According to DFT-r2SCAN, the Frank–Shockley partial in InN (P63mc) (Burgers vector 1/6⟨2-203⟩, line along ⟨11-20⟩, fault plane (0001), lowest core structure found, dipole array with cores 15 Å apart) (remark: not checked against measurements; the cell has little or no gap, so it may not be converged) has a smallest In-N bond distance at the N core of the dislocation of 2.09 angstrom, a length of the most extended indium–nitrogen bond at the nitrogen core of 2.26 angstrom and a N–N bond distance in the N core of 1.52 angstrom.
According to rev-vdW-DF2, an adlayer of atomic Al on Ir(111) (1.03 nm² cell) has a φ (coverage 1.0 nm⁻²) of 5.18 eV, an average Bader charge per adsorbate at a coverage of 1.0 nm⁻² of 1.35 e, a φ (coverage 3.9 nm⁻²) of 4.85 eV, an average Bader charge per adsorbate at a coverage of 3.9 nm⁻² of 1.16 e, a φ (coverage 5.8 nm⁻²) of 4.51 eV and an average Bader charge per adsorbate at a coverage of 5.8 nm⁻² of 1.17 e.
At the transition-state theory on rev-vdW-DF2//r2SCAN+rVV10 level, the reaction Ru(EtCp)2 → C14H17Ru* + H* (by C-H scission; Ru(EtCp)2 = bis(ethylcyclopentadienyl)ruthenium) at a full inhibitor layer of pivalic acid (bound by tBuCOOH → C5H9O2* + ½ H2; 3.8 per nm²), less one molecule per cell, on clean Ru(0001) (1.57 nm² periodic slab, gas held at 10 Pa) (remark: not checked against measurements; a higher saddle may lie on the way; an unconfirmed saddle; assumes that the H is carried off; the inhibitors move aside, over an unknown barrier; with estimated vibrations) shows a log₁₀ of the net reaction rate per surface site (s⁻¹) at 150 °C, side reactions ignored of -4.7, a log₁₀ of the net reaction rate per surface site (s⁻¹) at 250 °C, side reactions ignored of -4.1 and a log₁₀ of the net reaction rate per surface site (s⁻¹) at 350 °C, side reactions ignored of -3.7.
According to r2SCAN+rVV10, a top Ca atom (originally bonded to 7 F) carrying 1 Cl (the surface has 1 F fewer) on (111) facet of CaF₂ (in-plane supercell area: 1.52 nm2) has a Ca Bader charge of 1.68 e, a Δz(Ca), outward positive of 0.01 angstrom, a shortest Ca–surface bond length of 2.31 angstrom and a number of remaining Ca–surface bonds of 6.
According to LAK with a full core hole on r2SCAN geometries, an O atom (neighbours Ga at 2.02 Å (which has 5 O), In at 2.17 Å (5 O), In at 2.19 Å (6 O), Ga at 2.27 Å (4 O); 2.37 Å from the defect) at an O vacancy (charge 0; the missing O was bonded to 3 In and 1 Ga; nearest metals Ga at 1.8 Å, In at 1.8 Å, In at 2.2 Å, In at 2.5 Å and Ga at 3.3 Å) in amorphous InGaO_x (In/Ga = 1/1) (remark: such values missed their lab check; a learned potential made the glass) has an O K-edge XAS onset shift vs. the same atom in the defect-free structure of -0.59 eV and an O K-edge NEXAFS centroid shift referenced to the same atom without the defect of -0.16 eV.
At the B2GP-PLYP-D3(BJ)//ωB97X-D3(BJ) level, the gas-phase ion-pair process e⁻ + SeO(OH)₂ → SeO(OH)⁺ + OH⁻ + e⁻ (remark: not checked against measurements) shows a thermochemical threshold Eth(0 K) of 10.00 eV.
According to r2SCAN on HSE06 geometries, the Ge-Al pair (Ge_Si–Al_Si) in α-quartz SiO₂ (P3₂21) (charge state 0, total spin 1/2, approximate point group C1) (remark: HSE06, which gave the structure, may spread the hole too far) has a total spin population on the Al atoms of -0.01 electrons, a total spin population on the Ge atoms of -0.01 electrons, a total spin population on the O atoms of 1.03 electrons and a total spin population on the Si atoms of -0.01 electrons.
At the rev-vdW-DF2 level, the reaction H2* → 2 H* on Al-terminated RuAl(100) precovered with 7.4 Al per nm² (1.07 nm² cell) (remark: this method missed its lab check on clean surfaces' barriers; a stray imaginary mode, so a lower structure may lie near) shows an activation energy from the adsorbed reactant of 0.77 eV.